First-principles data

Compound & System & Method & Remark & O 1s XPS binding energy shift (initial-state approximation) referenced to the mean of all O sites in the defect-free film [eV] & Initial-state O 1s core-level binding energy shift relative to the same atom in the defect-free structure [eV] \\
\hline
amorphous InGaZnO4 & O atom (bonded to 1 In, 2 Ga and 1 Zn; 2.58 Å from the defect) at an O vacancy holding two H (charge +2; as one H on metal and a hydroxyl; the missing O was bonded to 2 In and 1 Ga; nearest metals Ga at 1.8 Å, In at 2.1 Å, In at 3.0 Å, Ga at 3.7 Å and Ga at 3.7 Å) & r2SCAN & not checked against measurements; a learned potential made the glass; without the cell's charged background, about 0.2 eV higher per unit of positive charge; with the core hole its sign may differ & 0.75 & 0.20 \\